DFT results

r²SCAN+rVV10 gives Ag2Cu2O2(SeO3) (space group P-1) a heat of formation of -0.62 eV atom⁻¹.